Simulation summary

Q: What does DFT-r2SCAN give for V(AsO3)(O2) (Cc)?
A: The ε_∞ is 3.70, the lowest Γ-point optical vibrational wavenumber is 46 1/cm and the highest zone-centre vibrational frequency including the LO shift is 984 1/cm.

Q: What does DFT-r2SCAN give for Na4InO2F3 (No. 166)?
A: The ε_∞ is 2.48, the lowest Γ-point optical vibrational wavenumber is 71 1/cm and the highest zone-centre vibrational frequency including the LO shift is 535 1/cm.

Task: estimate the HSE06, on the structure from r2SCAN+U result for TiVO4 (No. 65).
Answer: ε_∞ 6.82